{"formula": "amorphous InGaZnO4", "case": "O atom (of those within 4 Å) whose 1s level changes most at an O vacancy (charge +2)", "xc": "r2SCAN with half a core hole", "remark": "such values missed their lab check; a learned potential made the glass; some sites include a lasting rearrangement of the glass", "onset of the O K-edge absorption (where the cross-section reaches 0.25 Mb, with 1 eV broadening, calibrated to ZnO's measured peak, mean over the 3 sites where it's bonded to 3 In) [eV]": 530.94, "onset of the O K-edge absorption (where the cross-section reaches 0.25 Mb, with 1 eV broadening, calibrated to ZnO's measured peak, mean over the 7 sites where it's bonded to 1 In and 2 Ga) [eV]": 532.15, "onset of the O K-edge absorption (where the cross-section reaches 0.25 Mb, with 1 eV broadening, calibrated to ZnO's measured peak, mean over the 8 sites where it's bonded to 1 In, 1 Ga and 1 Zn) [eV]": 531.58}